Computed values

Task: estimate the RPBE on r2SCAN geometries result for migration of the molybdenum interstitial in cubic WN (Pm-3m, No. 221) (remark: not checked against measurements; a lower path may be missing).
Answer: 3D migration barrier 5.30 eV and solution energy at the highest saddle point, relative to bulk Mo 5.82 eV

Task: estimate the optB88-vdW//rev-vdW-DF2 result for CH2CHCHC adsorbed on Al/Ir-terminated IrAl(110) (remark: the same calculation in rev-vdW-DF2 missed its lab check).
Answer: formation energy w.r.t. CH4(g) + H2(g) 4.33 eV

Task: estimate the HISS result for N on O's site in amorphous In-Zn oxide (In:Zn = 1:2) (at an O site originally bonded to Zn at 1.92 Å, Zn at 1.99 Å, Zn at 2.08 Å, In at 2.10 Å, Fermi level at the conduction band minimum, against ½N2 and ½O2) (remark: a learned potential made the glass; not checked against measurements, and a related check on crystals missed; a single hole may be bound too weakly; one site in one model).
Answer: formation energy in charge state 0 5.09 eV

Q: What does ωB97X-D3(BJ) give for gaseous CrO2H(OiPr) (name: hydrido(isopropoxo)dioxochromium)?
A: The zero-point vibrational energy (ZPVE) is 3.112 eV.

Task: estimate the RPBE//rev-vdW-DF2 result for Zr(CH3)Cp adsorbed on Si-terminated ZrSi2(021) (axes c < a < b) (remark: the same calculation in rev-vdW-DF2 missed its lab check).
Answer: formation energy (reference species: Zr(s), CH4(g), H2(g)) 5.27 eV

Task: estimate the rev-vdW-DF2 result for the elementary step cyclo[CH2CH2CH2CH2CH]* → cyclo[CH2CH2CH2CHCH]* + H* on the Ir(111) surface.
Answer: C–H distance in the transition state, breaking bond 1.46 angstrom, modulus of the imaginary harmonic frequency of the transition structure on a rigid slab 636 cm^-1, net Bader charge on the adsorbate in the activated complex 0.05 e and change in forward activation energy on including zero-point energy -0.10 eV

Task: estimate the r2SCAN+rVV10//rev-vdW-DF2 result for the reaction Rh(C2H4)2(acac)* + H* → Rh(C2H4)2* + Hacac* on Rh(111) (Hacac: acetylacetone (enol), acac: acetylacetonate) (remark: this method puts whole depositions too far uphill; the slab's lower magnetic state isn't used).
Answer: reaction energy with each species adsorbed separately 0.20 eV

Task: estimate the LAK result for tetragonal Y3Au2 (P4/mbm, No. 127) (structure optimized with r2SCAN).
Answer: ballistic conductance per unit area across the (001) plane 0.327 ×10¹⁵ S/m², ballistic conductance per unit area across the (100) plane 0.293 ×10¹⁵ S/m², ballistic conductance per unit area across the (110) plane 0.280 ×10¹⁵ S/m², ballistic conductance per unit area across the (101) plane 0.328 ×10¹⁵ S/m² and ballistic conductance per unit area across the (111) plane 0.324 ×10¹⁵ S/m²

Task: estimate the ωB97M-V//ωB97X-D3(BJ) result for the gas-phase dissociative electron attachment e⁻ + SnPhCl3 → SnPhCl2⁻ + Cl (remark: not checked against measurements).
Answer: 0 K thermochemical threshold energy 0.45 eV

Q: What does ωB97M-V//ωB97X-D3(BJ) give for the gas-phase dissociation CF3CH=CHCF3⁺ → CF3CHCCF3 + H⁺ (parent molecule: (E)-1,1,1,4,4,4-hexafluoro-2-butene) (remark: not checked against measurements)?
A: The dissociation energy (T = 0 K) is 6.96 eV.

Q: What does scalar-relativistic r2SCAN give for an isolated pair of neutral Sn and Tl atoms (lowest electronic state found, head-on collision, by centre-of-mass energy) (remark: not checked against measurements; lacks spin-orbit coupling, which matters here)?
A: The distance of closest approach r0 at E = 1 eV is 2.151 angstrom, the distance of closest approach r0 at E = 3 eV is 2.026 angstrom, the distance of closest approach r0 at E = 10 eV is 1.805 angstrom, the distance of closest approach r0 at E = 30 eV is 1.563 angstrom and the distance of closest approach r0 at E = 100 eV is 1.285 angstrom.

Q: What does PBEsol ΔSCF on r2SCAN geometries give for a vacancy–copper defect pair (V_O–Cu_Zn) in B4 ZnO (charge -1, atom: Zn with 3 O at 2.01 to 2.02 Å and 1 Cu at 2.52 Å, 1.7 Å from the defect) (remark: such values missed their lab check, which had only other elements)?
A: The ΔBE(Zn 2p) vs. defect-free bulk is -0.15 eV.

Q: What does LAK on r2SCAN geometries give for a Ga atom (bonded to 4 O; 2.34 Å from the defect) at interstitial H (charge +1; as a hydroxyl; nearest metals Ga at 2.3 Å, Zn at 2.5 Å, In at 2.5 Å, Ga at 2.6 Å and Zn at 2.9 Å) in amorphous InGaZnO_x (In/Ga/Zn molar ratio 2/1/2) (remark: such values missed their lab check; a learned potential made the glass)?
A: The quadrupole interaction constant C_Q of the ⁷¹Ga nucleus is -10.4 MHz.

Task: estimate the r²SCAN result for hexagonal Si3N4 (P6_3/m, No. 176) (β-Si3N4 prototype, stretched along [2-1-13] with all other strains free to relax).
Answer: true stress at 1% tensile strain 3.15 GPa, true stress at 2.5% tensile strain 7.89 GPa, true stress at 5% tensile strain 15.7 GPa, true stress at 7.5% tensile strain 23.2 GPa, true stress at 10% tensile strain 30.2 GPa and true stress at 12.5% tensile strain 36.6 GPa

Q: What does r2SCAN-D4/SMD//B3LYP-D4 with no outer waters give for the aqueous conversion of [RuO2(OH)(H2O)2]⁺ (trigonal bipyramidal, singlet) to [RuO(OH)3(H2O)2]⁺ (octahedral, singlet) (liquid water as the balancing species) (remark: not checked against measurements; a closed shell was kept, though an open one is lower)?
A: The ΔG° at 25 °C is 8.1 kJ/mol.

Task: estimate the HSE06 on r2SCAN geometries result for an O atom (bonded to 1 In, 1 Ga and 2 Zn; 2.74 Å from the defect) at interstitial H (charge -1; as H on metal; nearest metals In at 1.9 Å, In at 1.9 Å, Ga at 2.7 Å, Zn at 3.0 Å and Zn at 3.0 Å) in amorphous In-Ga-Zn oxide (In:Ga:Zn = 3:1:1) (remark: such values missed their lab check; a learned potential made the glass; usually not the lowest form at this charge; includes a lasting rearrangement of the glass).
Answer: ¹⁷O quadrupole coupling constant (C_Q) -2.32 MHz

Task: estimate the rev-vdW-DF2 result for CH3NCH2O adsorbed on the Cu(111) surface.
Answer: shortest N–Cu bond length between adsorbate and surface 1.99 angstrom, shortest O–Cu bond length between adsorbate and surface 1.96 angstrom, largest C-H bond length inside the adsorbate 1.11 angstrom, C-N bond length of the adsorbed species 1.47 angstrom and C-O bond length of the adsorbed species 1.40 angstrom

Task: estimate the r2SCAN+rVV10 result for the reaction Ga-O + H2 → Ga-H + H-O of one molecule with one Ga-O bond in non-crystalline InGaZnO4 (at one 1.86 Å bond picked as typical, with the attacked Ga bonded to 4 O, and the leaving O to 2 Ga, 1 Zn and 1 In at angles of 83°, 98° and 116° to the bond) (remark: not checked against measurements; a learned potential made the glass; the search is unsure in glasses with a metal).
Answer: reactant complex energy with respect to the isolated molecule and the empty glass 0.91 eV

Task: estimate the r2SCAN on r2SCAN+rVV10 geometries result for a Cl atom (bonded to Si of the surface) of reacted Cl2 (split into Cl (on Si) and Cl (with no bond to the surface)) on Si(100)-(2×1), with one NH2 and one H on each dimer, and every NH2 on the same side of the row (coverage 0.85 per nm²) (remark: other products may be lower).
Answer: Bader atomic charge q(Cl) in the electronic ground state -0.78 e, Bader charge of Cl with the core hole (hole charge included) -0.04 e and increase in the adsorbate's Bader electron population with the core hole (an overestimate of the charge transfer) 0.23

Task: estimate the ωB97M-V/C-PCM//B3LYP-D4 with no outer waters result for the reaction of [Co(H2O)6]²⁺ with NH3 in water to give [Co(NH3)(H2O)5]²⁺ and H2O (remark: the same calculation in ωB97M-V/SMD missed its lab check).
Answer: log10 of the complex formation constant at 25 °C 5.0

Task: estimate the ωB97M-V//ωB97X-D3(BJ) result for the reaction AlF2(NH2)(g) + e⁻ → AlF2⁺(g) + NH2(g) + 2e⁻ (remark: not checked against measurements).
Answer: 0 K thermochemical threshold energy 13.24 eV

Task: estimate the DD-PBE0 result for O interstitial in amorphous In-Ga-O (In:Ga = 3:1) (EF = E_CBM, μ_O = ½E(O2), peroxide site, bond lengths at q = 0: O(1)–Ga 1.96 Å, O(1)–In 2.20 Å, O(2)–Ga 1.88 Å, O(2)–In 2.56 Å) (remark: a learned potential made the glass; not checked against measurements, and a related check on crystals missed; a single hole may be bound too weakly; one site in one model).
Answer: formation energy in charge state -1 0.30 eV

Task: estimate the binary-encounter-Bethe (BEB) theory on Hartree-Fock orbitals with an ωB97M-V threshold result for gaseous BiOF (name: fluorooxobismuth) (remark: not checked against measurements).
Answer: total ionization cross section at an incident electron energy of 12 eV 0.191 Å², total ionization cross section at an incident electron energy of 15 eV 0.849 Å², total ionization cross section at an incident electron energy of 20 eV 2.10 Å², total ionization cross section at an incident electron energy of 30 eV 4.06 Å², total ionization cross section at an incident electron energy of 50 eV 5.81 Å² and total ionization cross section at an incident electron energy of 70 eV 6.35 Å²

Q: What does r2SCAN+rVV10 give for a freestanding rutile-type TiO2 (P42/mnm) nanosheet with (001) faces and a thickness of 10 cation layers (2×2 cell, with 2 × (O replaced by 2 F) on each face per 84 Å² cell) (remark: the same calculation in HSE06 missed its lab check; the k-mesh can miss a band edge)?
A: The ionization energy (IE) from the bulk VBM to the mean vacuum level of the two faces is 7.59 eV.

Task: estimate the r2SCAN+rVV10 result for layered hexagonal GaN doped with 8.33 cat% B, held flat (Ga44B4N48 SQS supercell, one configuration, coherent with wurtzite (0001) at -1% biaxial strain).
Answer: effective CN of Ga 3.2, d_mean(Ga), bond length 1.845 angstrom, effective CN of B 3.0, d_mean(B), bond length 1.470 angstrom, effective CN of N 2.7 and d_mean(N), bond length 1.755 angstrom

Task: estimate the HSE result for a molybdenum dopant on a gallium site (Mo_Ga) in zinc-blende GaP (F-43m, No. 216).
Answer: zero-phonon line for electron capture in charge state +1 1.37 eV, reorganization energy for electron capture by the q = +1 defect 0.11 eV, vertical emission energy for radiative electron capture by the +1 state 1.25 eV and emission linewidth at 300 K for electron capture by the +1 charge state 0.18 eV

Q: What does r2SCAN+rVV10 give for the band of the symmetric C-H stretch of CH2 bonded to C and S (one mode per cell) at the reacting site after the step EtSH → SEt* + H* (EtSH dissociates at a bond to H) on bare Ru(0001) (1.0 nm² cell) (remark: the product may have lower forms)?
A: The mean bond length ⟨r⟩ of the stretching bonds is 1.093 angstrom and the bond-parallel Cartesian force constant k∥ between the two bonded atoms is 30.4 eV/Å².

Task: estimate the RPBE result for the H2O/TiN(100) adsorption system with a bare substrate (intact molecule, surface coverage 0.86 nm^-2) (remark: the same calculation in r2SCAN+rVV10 missed its lab check).
Answer: adsorption energy E_ads (negative = exothermic) -0.23 eV

Q: What does ωB97M-V//ωB97X-D3(BJ) give for the gas-phase dissociative ionization e⁻ + InMe2(OSiMe3) → InMe(OSiMe3) + CH3⁺ + 2 e⁻ (remark: not checked against measurements)?
A: The 0 K thermochemical threshold energy is 12.42 eV.

Q: What does r2SCAN+rVV10 give for the etch step (*O)2Si(OH)2 + H2O(g) + NH3(g) → (*O)Si(OH)3 + *OH + NH3(g) (H2O breaking the Si-O back bond, with NH3 as the proton's relay) on α-quartz SiO2(0001) with a silanol number of 9.7 OH/nm² (all geminal) (simulation box with 1.44 nm² in-plane area) (remark: not checked against measurements; a better way to the gas may need less)?
A: The desorption energy E_des of the volatile product is 0.51 eV.

Task: estimate the HSE result for a vacancy–carbon defect pair (V_N–C_N) in sinoite (Si2N2O) (charge +3, spin 1/2, about C1 symmetry, nucleus: N with 3 Si at 1.64 to 1.76 Å, 2.88 Å from the atom with the most spin).
Answer: ¹⁴N isotropic hyperfine coupling constant 6.24 MHz, nitrogen-14 anisotropic hyperfine parameter (A∥ − a)/2 1.87 MHz, ¹⁴N nuclear quadrupole coupling constant -2.12 MHz, electric field gradient asymmetry parameter 0.10, net spin within the atom's Voronoi cell 0.032 electrons and PAW-sphere s spin population of the atom 0.002 electrons

Q: What does r2SCAN-D4//ωB97X-D3(BJ) give for the YClI + Cl⁻ channel of DEA to gaseous YCl2I (remark: not checked against measurements)?
A: The 0 K thermochemical threshold energy is 1.78 eV.